First-principles data

monoclinic Li2TiO3 | HSE06 | clamped-ion dielectric permittivity ε(∞): 4.06 | lowest optical phonon frequency at Γ: 74 cm^-1 | maximum phonon frequency ω_max at Γ (with NAC): 793 cm^-1
NaTlSe in No. 129 | r2SCAN | clamped-ion dielectric permittivity ε(∞): 7.41 | lowest optical phonon frequency at Γ: 38 cm^-1 | maximum phonon frequency ω_max at Γ (with NAC): 209 cm^-1 | average frequency ω_avg of the polar lattice vibrations: 49 cm^-1
NaGaO2 in No. 122 | r2SCAN | clamped-ion dielectric permittivity ε(∞): 2.95 | lowest optical phonon frequency at Γ: 144 cm^-1 | maximum phonon frequency ω_max at Γ (with NAC): 756 cm^-1 | average frequency ω_avg of the polar lattice vibrations: 228 cm^-1
defect chalcopyrite CdAl2S4 in I-4 | r2SCAN | clamped-ion dielectric permittivity ε(∞): 4.65 | lowest optical phonon frequency at Γ: 91 cm^-1 | maximum phonon frequency ω_max at Γ (with NAC): 501 cm^-1 | average frequency ω_avg of the polar lattice vibrations: 157 cm^-1
RbN3 in No. 12 | r2SCAN | clamped-ion dielectric permittivity ε(∞): 2.56
Na2TiS3 in No. 12 | r2SCAN | clamped-ion dielectric permittivity ε(∞): 7.42
Cu4TiSe4 in No. 215 | r2SCAN | clamped-ion dielectric permittivity ε(∞): 9.61 | lowest optical phonon frequency at Γ: 70 cm^-1 | maximum phonon frequency ω_max at Γ (with NAC): 339 cm^-1 | 1/ε∞ − 1/ε_0: 0.0098
Li3ScBr6 in C2/m | r2SCAN | clamped-ion dielectric permittivity ε(∞): 3.42 | lowest optic-mode frequency ω_opt,min: 60 cm^-1 | maximum phonon frequency ω_max at Γ (with NAC): 343 cm^-1 | highest principal index of refraction: 1.89 | largest principal value of Z*(Sc): 3.88 e
K2Zr(BO3)2 in No. 166 | r2SCAN | clamped-ion dielectric permittivity ε(∞): 3.04 | lowest optic-mode frequency ω_opt,min: 79 cm^-1 | maximum phonon frequency ω_max at Γ (with NAC): 1397 cm^-1 | highest principal index of refraction: 1.80 | largest principal value of Z*(Zr): 5.61 e
TlTaBr6Cl2 in P-1 | r2SCAN | clamped-ion dielectric permittivity ε(∞): 4.90
CsGeF3 in No. 160 | r2SCAN | clamped-ion dielectric permittivity ε(∞): 2.45 | lowest optical phonon frequency at Γ: 31 cm^-1 | maximum phonon frequency ω_max at Γ (with NAC): 548 cm^-1
Rh2O3(II)-type Al2O3 | PBEsol | clamped-ion dielectric permittivity ε(∞): 3.44 | lowest optical phonon frequency at Γ: 204 cm^-1 | maximum phonon frequency ω_max at Γ (with NAC): 871 cm^-1 | average frequency ω_avg of the polar lattice vibrations: 398 cm^-1 [expt.: Al2O3 (phase not stated): electronic permittivity 3.1]
LiCaYN2 in No. 156 | r2SCAN | clamped-ion dielectric permittivity ε(∞): 5.67
La3In3SnTe7 in No. 146 | r2SCAN | clamped-ion dielectric permittivity ε(∞): 12.39
Cs2ZrF6 in No. 164 | r2SCAN | clamped-ion dielectric permittivity ε(∞): 2.25 | lowest optic-mode frequency ω_opt,min: 57 cm^-1 | maximum phonon frequency ω_max at Γ (with NAC): 568 cm^-1 | highest principal index of refraction: 1.51 | largest principal value of Z*(Zr): 4.57 e
Na3Li5Si2O8 in No. 9 | r2SCAN | clamped-ion dielectric permittivity ε(∞): 2.46 | lowest optic-mode frequency ω_opt,min: 73 cm^-1 | maximum phonon frequency ω_max at Γ (with NAC): 1000 cm^-1 | 1/ε∞ − 1/ε_0: 0.284